{"formula": "α-cristobalite SiO2(101) with 4.9 single silanols per nm²", "case": "surface O atom (bonded to Si, and to Hf of the adsorbate; 0.3 Å below the adsorbate-free surface's top heavy atom) beside the adsorbed product of the step O-Hf(OMe)3* + H2S → O-Hf(OMe)2(SH)* + MeOH (earlier: Hf(OMe)4 monomer binds at O-H and loses OMe as MeOH), coverage 0.61 per nm²", "xc": "r²SCAN on r²SCAN+rVV10 geometries", "remark": "the product may have lower forms", "atoms-in-molecules (AIM) charge on O in the ground state [e]": -1.46, "Q_Bader of O (final state, incl. core-hole charge) [e]": -0.83}
{"formula": "clean RuAl(110)", "case": "O atom (bonded to C, and to Ru of the surface; one of 2 alike) of intact adsorbed Co(CO)3(NO), adsorbed at a surface density of 1.00 × 10¹⁴ per cm²", "xc": "r²SCAN on r²SCAN+rVV10 geometries", "remark": "at best metastable, as a reacted form is lower", "atoms-in-molecules (AIM) charge on O in the ground state [e]": -1.11, "Q_Bader of O (final state, incl. core-hole charge) [e]": -0.75, "ΔN_Bader of the adsorbate (core-hole state minus ground state, overestimates charge transfer)": 0.89, "initial-state ΔBE(O 1s) range across like atoms (max − min) [eV]": 0.06}